Calculations on an ordered monolayer of the carboxylic acid C3H6O2 (R-COOH → RCOO* + ½ H2, R = ethyl) on (110) face of bare tungsten (1-molecule cell, 3.54 molecules/nm²) with rev-vdW-DF2 (remark: this kind of calculation missed its lab check; a carboxylate has bent over, and binds through its carbon too) yield a z_max(molecules) − z_max(uncoated surface), excluding H atoms of 3.4 Å.
With rev-vdW-DF2, we obtain for an ordered monolayer of the thiol C12H23F3S (R-SH → RS* + H*, R = 12,12,12-trifluorododecyl, H* on a surface anion) on clean monoclinic HfO2(-111) (1-molecule cell, 2.29 molecules/nm²) (remark: this kind of calculation missed its lab check) a z_max(molecules) − z_max(uncoated surface), excluding H atoms of 8.5 Å.
Calculations on an ordered monolayer of the thiol C4H10S (R-SH → RS* + ½ H2, R = butyl) on (100) face of bare copper (2-molecule cell, 5.26 molecules/nm²) with rev-vdW-DF2 (remark: this kind of calculation missed its lab check; without the metal adatoms that real thiolates bind) yield a z_max(molecules) − z_max(uncoated surface), excluding H atoms of 6.4 Å.
Calculations on an ordered monolayer of the sulfonic acid C18H38O3S (R-SO3H → RSO3* + H*, R = octadecyl, H* on a surface anion) on bare Cu2O(111) (4.84 molecules per nm², 3 per cell) with rev-vdW-DF2 (remark: this kind of calculation missed its lab check; a non-stoichiometric surface may be more stable; not every molecule is bonded to the surface; protons moved, so the layer isn't quite the equation's product; includes a rearrangement of the surface) yield a z_max(molecules) − z_max(uncoated surface), excluding H atoms of 22.2 Å.
Calculations on an ordered monolayer of the thiol C10H5F17S (R-SH → RS* + ½ H2, R = 1H,1H,2H,2H-perfluorodecyl) on pristine TiN(100) (2-molecule cell, 3.2 molecules/nm²) with rev-vdW-DF2 (remark: this kind of calculation missed its lab check) yield a z_max(molecules) − z_max(uncoated surface), excluding H atoms of 12.9 Å.
Calculations on an ordered monolayer of the carboxylic acid C12H24O2 (R-COOH → RCOO* + H*, R = undecyl, H* on a surface anion) on pristine anatase TiO2(101) (2-molecule cell, 3.45 molecules/nm²) with rev-vdW-DF2 (remark: this kind of calculation missed its lab check) yield a z_max(molecules) − z_max(uncoated surface), excluding H atoms of 10.7 Å.
With rev-vdW-DF2, we obtain for an ordered monolayer of the phosphonic acid C11H25O4P (R-PO(OH)2 → RPO3H* + H*, R = 11-hydroxyundecyl, H* on a surface anion) on clean α-Al2O3(0001) surface (1-molecule cell, 2.56 molecules/nm²) (remark: this kind of calculation missed its lab check; protons moved, so the layer isn't quite the equation's product; includes a rearrangement of the surface) a z_max(molecules) − z_max(uncoated surface), excluding H atoms of 10.5 Å.
Calculations on an ordered monolayer of the phosphonic acid C4H11O3P (R-PO(OH)2 → RPO3H* + ½ H2, R = butyl) on (111) face of bare gold (1-molecule cell, 3.43 molecules/nm²) with rev-vdW-DF2 (remark: this kind of calculation missed its lab check; without the herringbone reconstruction) yield a z_max(molecules) − z_max(uncoated surface), excluding H atoms of 6.0 Å.